According to a learned potential, Si0.6Y0.4Ox glass has a density of 3.482 g/cm³, a number density of 72.298 atoms/nm³ and a mean coordination of the cations of 5.013.
At the DFT (r2SCAN) level, Ni0.41Cu0.24Al0.23P0.12 glass (remark: a learned potential made the glass) shows a density of 6.85 g/cm³.
At the r2SCAN+rVV10 level, Te0.53S0.27As0.2 glass (remark: a learned potential made the glass) shows a density of 4.80 g/cm³.
According to r2SCAN+rVV10, silicon boron oxynitride glass (Si0.81B0.19O1.138N0.511) (remark: a learned potential made the glass) has a density of 2.443 g/cm³, a Young's modulus of 108.876 GPa, a mean coordination of the cations of 3.794, a mean bond length of 1.630 Å and a formation energy of -2.213 eV/atom.
According to r2SCAN+rVV10, Zn0.56Ga0.24In0.1Sn0.1Ox glass (remark: a learned potential made the glass) has a density of 5.916 g/cm³, a Young's modulus of 110.122 GPa, a mean coordination of the cations of 4.677, a mean bond length of 2.003 Å and a formation energy of -1.730 eV/atom.
At the DFT (r2SCAN) level, amorphous Fe80B15Cr5 (remark: a learned potential made the glass) shows a density of 7.37 g/cm³.
According to r2SCAN+rVV10, Al0.61Zr0.32Nb0.07Ox glass (remark: a learned potential made the glass) has a density of 4.220 g/cm³, a Young's modulus of 139.059 GPa, a mean coordination of the cations of 5.348, a mean bond length of 1.954 Å and a formation energy of -3.331 eV/atom.
At the r2SCAN+rVV10 level, amorphous Si80Ca20 oxynitride with 44% N (remark: a learned potential made the glass) shows a density of 2.80 g/cm³.
At the DFT (r2SCAN) level, Mo0.58N0.24Si0.12B0.06 glass (remark: a learned potential made the glass) shows a density of 8.15 g/cm³.
According to r2SCAN+rVV10, Zr0.29Ti0.28Sr0.23Si0.2Ox glass (remark: a learned potential made the glass) has a density of 4.20 g/cm³.
According to r2SCAN+rVV10, amorphous Hf60Y40 oxynitride with 42% N (remark: a learned potential made the glass) has a density of 7.896 g/cm³, a Young's modulus of 125.495 GPa, a mean coordination of the cations of 5.788, a mean bond length of 2.209 Å and a formation energy of -2.875 eV/atom.
At the r2SCAN+rVV10 level, tin gallium indium oxide glass (Ga/(Sn+Ga+In) = 0.38, In/(Sn+Ga+In) = 0.17) (remark: a learned potential made the glass) shows a density of 6.191 g/cm³, a Young's modulus of 127.302 GPa, a mean coordination of the cations of 5.349, a mean bond length of 2.027 Å and a formation energy of -1.845 eV/atom.